{"formula": "MgZrCu", "sg": "I4mm", "xc": "r2SCAN meta-GGA", "G-modulus [GPa]": 39.3, "Young modulus [GPa]": 101, "Poisson's ratio": 0.28, "crystal density [g cm⁻³]": 5.35, "bulk modulus [GPa]": 75.9, "elastic anisotropy (universal index)": 0.54}
{"formula": "SrAl4Se7", "sg": "Pmn2_1", "xc": "r²SCAN+rVV10", "G-modulus [GPa]": 11.5, "Young modulus [GPa]": 29.5, "Poisson's ratio": 0.29, "crystal density [g cm⁻³]": 3.95, "bulk modulus [GPa]": 23.1, "elastic anisotropy (universal index)": 1.7}
{"formula": "TiTa5Pt2", "sg": "P-4m2", "xc": "r2SCAN meta-GGA", "G-modulus [GPa]": 115, "Young modulus [GPa]": 295, "Poisson's ratio": 0.29, "crystal density [g cm⁻³]": 16.4, "bulk modulus [GPa]": 232, "elastic anisotropy (universal index)": 0.45}
{"formula": "V2RhC", "sg": "P6_3/mmc", "xc": "r2SCAN meta-GGA", "G-modulus [GPa]": 112, "Young modulus [GPa]": 294, "Poisson's ratio": 0.31, "crystal density [g cm⁻³]": 7.92, "bulk modulus [GPa]": 259, "elastic anisotropy (universal index)": 0.26}
{"formula": "TaMoGa", "sg": "I4mm", "xc": "r2SCAN meta-GGA", "G-modulus [GPa]": 105, "Young modulus [GPa]": 268, "Poisson's ratio": 0.28, "crystal density [g cm⁻³]": 11.9, "bulk modulus [GPa]": 203, "elastic anisotropy (universal index)": 0.14}
{"formula": "BaRh2Cu", "sg": "R3m", "xc": "r2SCAN meta-GGA", "G-modulus [GPa]": 30.1, "Young modulus [GPa]": 80.2, "Poisson's ratio": 0.33, "crystal density [g cm⁻³]": 7.49, "bulk modulus [GPa]": 73.5, "elastic anisotropy (universal index)": 7.0}
{"formula": "Ta2Nb2C3", "sg": "C2/m", "xc": "r2SCAN meta-GGA", "G-modulus [GPa]": 151, "Young modulus [GPa]": 382, "Poisson's ratio": 0.26, "crystal density [g cm⁻³]": 11.1, "bulk modulus [GPa]": 263, "elastic anisotropy (universal index)": 0.22}
{"formula": "CaV4O10", "sg": "Pmm2", "xc": "r²SCAN+U", "G-modulus [GPa]": 35.8, "Young modulus [GPa]": 89.8, "Poisson's ratio": 0.26, "crystal density [g cm⁻³]": 3.45, "bulk modulus [GPa]": 41.9, "elastic anisotropy (universal index)": 2.6}
{"formula": "Mg2CrRh9", "sg": "P4/mmm", "xc": "r2SCAN meta-GGA", "G-modulus [GPa]": 94.9, "Young modulus [GPa]": 247, "Poisson's ratio": 0.30, "crystal density [g cm⁻³]": 10.2, "bulk modulus [GPa]": 208, "elastic anisotropy (universal index)": 0.93}
{"formula": "Ti5VCo6", "sg": "Immm", "xc": "r2SCAN meta-GGA", "G-modulus [GPa]": 87.7, "Young modulus [GPa]": 224, "Poisson's ratio": 0.28, "crystal density [g cm⁻³]": 6.79, "bulk modulus [GPa]": 167, "elastic anisotropy (universal index)": 0.02}
{"formula": "MgIn2Se4", "sg": "Fd-3m", "xc": "r²SCAN+rVV10", "G-modulus [GPa]": 21.2, "Young modulus [GPa]": 57.1, "Poisson's ratio": 0.34, "crystal density [g cm⁻³]": 5.26, "bulk modulus [GPa]": 61.3, "elastic anisotropy (universal index)": 1.8}
{"formula": "V4Rh5In", "sg": "P4/mmm", "xc": "r2SCAN meta-GGA", "G-modulus [GPa]": 95.3, "Young modulus [GPa]": 249, "Poisson's ratio": 0.31, "crystal density [g cm⁻³]": 9.73, "bulk modulus [GPa]": 214, "elastic anisotropy (universal index)": 0.66}
{"formula": "La6Bi5Te", "sg": "C2/m", "xc": "r²SCAN+rVV10", "G-modulus [GPa]": 31.1, "Young modulus [GPa]": 78.4, "Poisson's ratio": 0.26, "crystal density [g cm⁻³]": 7.73, "bulk modulus [GPa]": 54.6, "elastic anisotropy (universal index)": 1.8}
{"formula": "La8Ge5Te", "sg": "I-4", "xc": "r2SCAN meta-GGA", "G-modulus [GPa]": 26.9, "Young modulus [GPa]": 68.4, "Poisson's ratio": 0.27, "crystal density [g cm⁻³]": 6.33, "bulk modulus [GPa]": 50.3, "elastic anisotropy (universal index)": 0.19}
{"formula": "CaBi2Al2O7", "sg": "R32", "xc": "r2SCAN meta-GGA", "G-modulus [GPa]": 27.0, "Young modulus [GPa]": 71.3, "Poisson's ratio": 0.32, "crystal density [g cm⁻³]": 5.54, "bulk modulus [GPa]": 63.8, "elastic anisotropy (universal index)": 0.91}
{"formula": "WFe5", "sg": "P4/mmm", "xc": "r2SCAN meta-GGA", "G-modulus [GPa]": 69.4, "Young modulus [GPa]": 186, "Poisson's ratio": 0.34, "crystal density [g cm⁻³]": 10.5, "bulk modulus [GPa]": 194, "elastic anisotropy (universal index)": 1.1}
{"formula": "PtSi", "sg": "Cmcm", "xc": "r2SCAN meta-GGA", "G-modulus [GPa]": 38.6, "Young modulus [GPa]": 106, "Poisson's ratio": 0.37, "crystal density [g cm⁻³]": 11.5, "bulk modulus [GPa]": 105, "elastic anisotropy (universal index)": 4.8, "experiment": "PtSi (orthorhombic, Pnma): density 12.4 g/cm³ (298 K)"}
{"formula": "Ti3Pd4Al2", "sg": "C2/m", "xc": "r2SCAN meta-GGA", "G-modulus [GPa]": 41.3, "Young modulus [GPa]": 114, "Poisson's ratio": 0.38, "crystal density [g cm⁻³]": 7.58, "bulk modulus [GPa]": 157, "elastic anisotropy (universal index)": 6.8}
{"formula": "AgCd", "sg": "Pm-3m", "xc": "r2SCAN meta-GGA", "G-modulus [GPa]": 19.3, "Young modulus [GPa]": 53.8, "Poisson's ratio": 0.40, "crystal density [g cm⁻³]": 9.78, "bulk modulus [GPa]": 88.2, "elastic anisotropy (universal index)": 18}
{"formula": "La2CuAl7", "sg": "P4mm", "xc": "r2SCAN meta-GGA", "G-modulus [GPa]": 51.3, "Young modulus [GPa]": 127, "Poisson's ratio": 0.23, "crystal density [g cm⁻³]": 4.33, "bulk modulus [GPa]": 79.2, "elastic anisotropy (universal index)": 0.21}
{"formula": "Ca2Rh", "sg": "C2/m", "xc": "r2SCAN meta-GGA", "G-modulus [GPa]": 16.6, "Young modulus [GPa]": 43.2, "Poisson's ratio": 0.31, "crystal density [g cm⁻³]": 3.79, "bulk modulus [GPa]": 35.2, "elastic anisotropy (universal index)": 1.2}
{"formula": "NiSiTe", "sg": "Pca2_1", "xc": "r2SCAN meta-GGA", "G-modulus [GPa]": 65.0, "Young modulus [GPa]": 162, "Poisson's ratio": 0.24, "crystal density [g cm⁻³]": 6.72, "bulk modulus [GPa]": 105, "elastic anisotropy (universal index)": 0.54}
{"formula": "Y8Ge3PSe4", "sg": "R-3m", "xc": "r2SCAN meta-GGA", "G-modulus [GPa]": 51.6, "Young modulus [GPa]": 126, "Poisson's ratio": 0.22, "crystal density [g cm⁻³]": 5.36, "bulk modulus [GPa]": 74.8, "elastic anisotropy (universal index)": 0.39}
{"formula": "HfTiGaC", "sg": "P-3m1", "xc": "r2SCAN meta-GGA", "G-modulus [GPa]": 112, "Young modulus [GPa]": 269, "Poisson's ratio": 0.20, "crystal density [g cm⁻³]": 8.55, "bulk modulus [GPa]": 148, "elastic anisotropy (universal index)": 0.05}